formula, case, method, remark, lower limit of log10 of the uptake rate on hydroxylated Si over that on SiOCH (150 °C), lower limit of log10 of the uptake rate on hydroxylated Si over that on SiOCH (250 °C), lower limit of log10 of the uptake rate on hydroxylated Si over that on SiOCH (350 °C), upper limit of log10 of the uptake rate on hydroxylated Si over that on SiOCH (150 °C), upper limit of log10 of the uptake rate on hydroxylated Si over that on SiOCH (250 °C), upper limit of log10 of the uptake rate on hydroxylated Si over that on SiOCH (350 °C)
"Si(100)-(2×1), with one OH and one H on each dimer, and every OH on the same side of the row versus methylated amorphous SiO2 (a model of SiOCH), with 2.8 Si-CH3 and 1.4 OH per nm²", "initial uptake of tricarbonyl(2,3-dimethylbutadiene)ruthenium with no inhibitor, precursor pressure of 10 Pa", transition-state theory on rev-vdW-DF2//r²SCAN+rVV10 (no better than guessing on published processes), "this method missed its lab check on sticking probabilities; first steps on ideal surfaces, not a film's selectivity; one patch of a glass that a learned potential made; the limits are for a further step that takes 1 s or no time; the slab may have a lower form; this approach missed its lab check on selectivity; uptake on SiOCH may be too low", -2.8, -3.6, -2.7, -0.8, 1.7, 1.9